Compound	Space group	System	Functional	Remark	Result
gas-phase dissociation NbF5(NMe3) → NbF5 + NMe3	-	-	B2GP-PLYP-D3(BJ)//ωB97X-D3(BJ)	not checked against measurements	dissociation energy at 0 K 1.40 eV
gas-phase abstraction Co(Me-amd)2 + OH → Co(CH3NC(CH2)NCH3)(Me-amd) + H2O	-	Me-amd: N,N'-dimethylacetamidinate	transition-state theory with Eckart tunneling on ωB97M-V//ωB97X-D3(BJ)	not checked against measurements; overstated, as the saddle lies below the reactants	log10 of the fraction of collisions leading to reaction at 100 °C (high-pressure limit) -0.1; log10 of the fraction of collisions leading to reaction at 200 °C (high-pressure limit) -0.5; log10 of the fraction of collisions leading to reaction at 300 °C (high-pressure limit) -1.0; log10 of the fraction of collisions leading to reaction at 400 °C (high-pressure limit) -1.4
bare hexagonal La2O3(0001)	-	surface O atom (bonded to 4 La; 0.9 Å below the adsorbate-free surface's top heavy atom) beside reacted HBr (split into Br (on La) and H (on O)), coverage 0.83 per nm²	PBEsol ΔSCF on r2SCAN+rVV10 geometries	its lab check passed, but had no case like this; the substrate's O line converged slowly; other products may be lower; a little less sure, as it converged slowly	O 1s relative binding energy (substrate line set to zero) -0.15 eV
Al₀.₂₅Ga₀.₇₅N coherently grown on (0001)-oriented GaN	-	N atom (bonded to 4 Ga at 1.92 to 1.97 Å; 3.2 Å from the defect's centre; 6.1 Å into the GaN from the interface at the N face (000-1) of GaN) at an N vacancy (charge -1; 6.2 Å into the GaN from the interface at the N face (000-1) of GaN) in a stack	HSE06 ΔSCF	atoms' shifts narrowly missed their lab check; one small model of the interface; the alloy is an ordered stand-in	shift in the nitrogen 1s core-electron binding energy from its mean inside the pristine GaN -0.62 eV
Si–O bond cleavage in Si(OH)₃-OSi(OH)₃ (a cluster model of SiO₂) by H₃PO₄ in aqueous solution	-	no further explicit waters, etchant at 1 mol/L, associative path	PBE0-D3(BJ)/SMD//B3LYP-D4	this method missed its lab check	activation free energy at 25 °C (largest rise from the reactants or any earlier minimum) 84.3 kJ mol⁻¹; common logarithm of the transition-state theory (TST) rate per bond per second in 1 molar etchant at 25 °C -2.0
IrAl (CsCl prototype), Σ3 (111)[1-10] symmetric tilt grain boundary, Mg on Al site	-	one solute atom per 0.62 nm²	RPBE	not checked against measurements; the fracture surfaces are metastable	change in Griffith work of interfacial separation per solute atom (Rice-Wang, negative if embrittling), solute at the energetically preferred site on either fracture surface 0.18 eV
pristine cobalt (0001) substrate	-	surface Co atom (bonded to 9 Co, and to O and Cl of the adsorbate; 0.2 Å above the adsorbate-free surface's top heavy atom) beside intact adsorbed MoOCl4, coverage 1.19 per nm²	r2SCAN on r2SCAN+rVV10 geometries	at best metastable, as a reacted form is lower	ground-state partial charge on Co from Bader analysis 0.24 e; Bader charge of Co with the core hole (hole charge included) 0.10 e; local spin moment ms(Co) in the ground state 1.83 μ_B; local spin moment of Co in the presence of the core hole 0.49 μ_B
gaseous BMe2(NH2)	-	name: aminodimethylborane	binary-encounter-Bethe (BEB) theory on Hartree-Fock orbitals with an ωB97M-V threshold	this method missed its lab check	maximum total EI cross section 10.2 Å²
the reaction ZrCp2Cl* + Al(CH3)3Cl* → Zr(CH3)Cp2Cl* + Al(CH3)2Cl* on Al-terminated D023-ZrAl3(110)	-	-	r2SCAN+rVV10//rev-vdW-DF2	the same calculation in rev-vdW-DF2 missed its lab check; a lower minimum lies just before the saddle; only an estimate, as no saddle converged	Ea relative to separately adsorbed reactants 1.13 eV
missing oxygen atom near the interface of o-Hf₀.₅Zr₀.₅O₂(100) on a-Al₂O₃	-	3.3 Å into the orthorhombic Hf0.5Zr0.5O2 from interface 1, at a site bonded to 1 Hf + 2 Zr	DFT (r2SCAN)	one site in one model; shallow levels aren't counted	thermodynamically stable charge state at EF = E_VBM of orthorhombic Hf₀.₅Zr₀.₅O₂ 2 e; most stable charge state for EF at the conduction band minimum of orthorhombic Hf₀.₅Zr₀.₅O₂ -2 e
rutile GeO₂	-	pair made of an O vacancy defect and a N substitutional on O, charge +4, C1 but nearly Cs symmetry, local vibrational mode: the 2nd highest of 2, mainly a stretch of Ge-N	DFT (r2SCAN)	its lab check passed, but had no case like this	ω_harm 974 cm⁻¹; harmonic wavenumber after ¹⁴N → ¹⁵N isotopic substitution at the defect N atom 947 cm⁻¹
the aqueous oxidation of the Si-H bond of SiH-H on an edge of a ten-atom cage cut from silicon and capped with H, as on a (100) face (a cluster model of silicon) by H2O2 with NH3	-	3 further explicit waters, etchant at 1 mol/L, its parts already together, multistep oxidation	ωB97M-V/SMD//B3LYP-D4	this method missed its lab check; probably too high, as this functional overestimates saddles with a long O-O bond	gas-phase electronic contribution to the activation free energy at 25 °C 54.4 kJ mol⁻¹; solvation contribution to the Gibbs free energy of activation (implicit solvent, 25 °C) -6.7 kJ mol⁻¹; ZPE contribution to ΔG‡ at 25 °C 3.1 kJ mol⁻¹; finite-temperature enthalpy correction to the Gibbs free energy barrier (without ZPVE) at 25 °C 0.7 kJ mol⁻¹; contribution of the entropy of activation to ΔG‡ at 25 °C (−TΔS‡) 57.4 kJ mol⁻¹
gaseous TiF4	-	name: titanium tetrafluoride	binary-encounter-Bethe (BEB) theory on G0W0 levels//ωB97X-D3(BJ)	not checked against measurements	electron collisional ionisation rate coefficient in a Maxwellian plasma with kT_e = 2 eV 1.5e-17 m³/s; electron collisional ionisation rate coefficient in a Maxwellian plasma with kT_e = 3 eV 2.9e-16 m³/s; electron collisional ionisation rate coefficient in a Maxwellian plasma with kT_e = 5 eV 3.7e-15 m³/s; electron collisional ionisation rate coefficient in a Maxwellian plasma with kT_e = 10 eV 3.1e-14 m³/s
InGaZnO₄ (amorphous, low density, 5.24 g/cm³)	-	O atom (neighbours Ga at 1.86 Å (which has 4 O), Ga at 2.02 Å (5 O), In at 2.24 Å (6 O), In at 2.37 Å (5 O); 3.37 Å from the defect) at an O vacancy (charge 0; the missing O was bonded to 2 Ga and 1 Zn; nearest metals Zn at 1.5 Å, Ga at 1.5 Å, Ga at 2.6 Å, In at 3.3 Å and In at 3.8 Å), 1 eV broadening, energy scale calibrated to ZnO's measured peak	r2SCAN with a full core hole	not checked against measurements; a learned potential made the glass; includes a lasting rearrangement of the glass	oxygen K-edge photoabsorption cross section at peak 1 of 3 1.00 Mb; O K-edge XAS peak cross-section (peak 2 of 3) 0.77 Mb; O K-edge XAS peak height (absolute cross section, 3rd of 3 peaks) 0.78 Mb
HfSiO₄ in the amorphous state	-	reaction Si-O + NH3 → Si-NH2 + H-O of one molecule with one Si-O bond, at one 1.6 Å bond picked for a low transition state, with the attacked Si bonded to 4 O, and the leaving O to 2 Si at an angle of 130° to the bond	PBE0-D3(BJ) on r2SCAN+rVV10 geometries	not checked against measurements; a learned potential made the glass; other bonds change too; the search is unsure in glasses with a metal	ΔE(free molecule + empty glass → pre-reaction complex) -1.24 eV
rutile SnO₂	-	Ir substitutional on Sn, charge +1, spin 1, about D2h symmetry, nucleus: O with 1 Ir at 1.97 Å and 2 Sn at 2.09 to 2.12 Å, 1.97 Å from the atom with the most spin, mean of 4 alike	hybrid DFT (HSE06)	-	isotropic ¹⁷O hyperfine constant A_iso -5.21 MHz; ¹⁷O dipolar hyperfine coupling T (A∥ = a_iso + 2T) -9.36 MHz; e²qQ/h for ¹⁷O 5.81 MHz; asymmetry parameter η 0.77; spin-up minus spin-down electron count in the atom's Voronoi cell 0.104 electrons; s contribution to the site's PAW-sphere spin magnetisation 0.002 electrons
gas-phase dissociation Mg(OH)(acac)⁺ → Mg(acac)⁺ + OH	-	acac: acetylacetonato	ωB97M-V//ωB97X-D3(BJ)	not checked against measurements	reaction energy for dissociation at 0 K 2.28 eV
interstitial Rh in amorphous La₂Si₂O₇	-	charge 0, mean over cells	PBEsol on r2SCAN geometries	not checked against measurements; a learned potential made the glass	Em (10 Å, from lowest-energy site) 1.70 eV
HfZrO₄	Pc	pair made of H in an interstitial position and a C substitutional on O, on the O site with 2 Hf + 1 Zr neighbours at a mean 2.11 Å, net spin 1 μB at charge +2 and 0 μB at charge +1, in a metastable form at charge +1	HISS	it has rearranged away from the named sites; one charge is never the lowest (negative U); such values missed their lab check	relaxation energy in charge state +2, from the equilibrium geometry of charge state +1 1.18 eV; SHR in charge state +2, from the geometry of charge state +1 24; effective vibrational energy ħΩ of the charge +2 state along the +2/+1 configuration coordinate 43 meV; relaxation energy in charge state +1, from the equilibrium geometry of charge state +2 1.17 eV; SHR in charge state +1, from the geometry of charge state +2 26; effective vibrational energy ħΩ of the charge +1 state along the +2/+1 configuration coordinate 39 meV
the second transition state in the aqueous cleavage of the Si-O bond of SiF3-OSi(OH)3 (a cluster model of SiO2) by acid hydrolysis with H3O⁺	-	no further explicit waters, etchant at 1 mol/L, associative path; at this point: Si-O breaks and H transfer	B3LYP-D4/C-PCM	-	Si–O(leaving group) distance 2.151 Å; unsigned wavenumber of the imaginary mode 255 cm⁻¹
surface dissociation step CH₂CCH* + * → CHCCH* + H* on N/Ti-terminated TiN(100)	-	-	RPBE//rev-vdW-DF2	-	intrinsic activation energy of the surface step, from the adsorbed reactant 2.01 eV
orthorhombic MoN	Pnma	vacancy-assisted Be migration, on Mo's site, paired with a vacancy of Mo, axes b < c < a, rich limits set by the pure elements or spontaneous vacancies, ignoring other compounds	DFT (r2SCAN)	this method missed its lab check; the perfect host can distort, which makes this less sure; a structure wasn't relaxed in its final electronic state; diffusion in real samples may be far faster	Ea for diffusion, equilibrium cv, Mo-rich 2.94 eV; Ea for diffusion, equilibrium cv, N-rich 1.91 eV
cubic GaP	-	Ag substitutional on Ga, net spin 1 μB at charge -1 and 0 μB at charge -2	DD-r2SCAN	from an extrapolated curve; such barriers missed their lab check, and real ones can be far lower	hole capture barrier Eb (classical, CCD, initial charge state q = -2) 1.31 eV
α-quartz SiO₂	-	pair made of a Sn substitutional on Si and a Ge substitutional on Si, net spin 0 μB at charge 0 and 1 μB at charge -1	r2SCAN + one-dimensional multiphonon theory with HSE06 coupling	the same atoms are lower as another defect; one vibration describes it poorly; near or past the s-wave limit, so it only shows fast capture; such values missed their lab check badly, and real capture can be far faster	direct multiphonon electron capture cross-section at 300 K, charge state 0 4.4e-13 cm²